First-principles data

Q: What does PET-OMat-S (machine-learned potential) give for NaSbTe2 (space group No. 166)?
A: The cell volume per atom is 32.4 Å3/atom.

Task: estimate the PET-MAD-S 1.6 (machine-learned potential) result for La2Ag4ZnGa (space group No. 166).
Answer: formation energy per atom -0.24 eV atom⁻¹

Task: estimate the DFT (PBE) result for TaWMo (space group No. 42) (-1.5% uniaxial deformation along [100]).
Answer: length of lattice vector a 3.163 Å, lattice parameter b 4.611 Å, lattice constant c 13.60 Å, density ρ 15.42 g/cm3, mean nearest-neighbour distance 2.734 Å and shortest Mo–neighbor distance in the first coordination shell 2.709 Å

Q: What does DFT (PBEsol) give for ordered Sc0.75In0.25N (space group No. 12) (ordered, space group C2/m, 42% unlike pairs)?
A: The calculated bandgap energy is 0.63 eV.